Calculated properties

formula  space group  method  remark  result
Rh₂UO₆  P4₂/mnm  HSE06 + spin-orbit coupling  The electrons are so heavy that they may hop rather than move in bands, which the calculation assumes  σ_a/τ (undoped, 900 K) 0.00012 ×10¹⁸ per Ω m s; undoped electrical conductivity over relaxation time along the c axis at 900 K 0.00011 ×10¹⁸ per Ω m s
Ca₂CdP₂  Cmc2₁  HSE06 + spin-orbit coupling  -  σ/τ (undoped, 900 K) 2.6e-05 ×10¹⁸ per Ω m s
ZnTe  P6₃mc  r2SCAN + spin-orbit coupling  -  undoped electrical conductivity over relaxation time along the c axis at 900 K 0.00015 ×10¹⁸ per Ω m s
In₅S₅Br  Pmn2₁  r2SCAN + spin-orbit coupling  -  σ_a/τ (undoped, 600 K) 2.1e-05 ×10¹⁸ per Ω m s; intrinsic electrical conductivity in the b direction divided by the relaxation time at 600 K 6.7e-06 ×10¹⁸ per Ω m s; undoped electrical conductivity over relaxation time along the c axis at 600 K 1.5e-05 ×10¹⁸ per Ω m s